DFT results

| crystal | system | method | result |
|---|---|---|---|
| free pair of neutral aluminum and manganese atoms | best candidate found for the electronic ground state | scalar-relativistic r2SCAN | highest occupied orbital energy (0.45 Å apart) -6.43 eV; highest occupied orbital energy (0.5 Å apart) -6.72 eV; highest occupied orbital energy (0.6 Å apart) -6.53 eV; highest occupied orbital energy (0.7 Å apart) -5.51 eV; highest occupied orbital energy (0.8 Å apart) -3.99 eV; highest occupied orbital energy (0.9 Å apart) -3.46 eV |
| free pair of neutral bromine and iodine atoms | best candidate found for the electronic ground state | scalar-relativistic r2SCAN | highest occupied orbital energy (2.2 Å apart) -6.34 eV; highest occupied orbital energy (2.4 Å apart) -6.67 eV |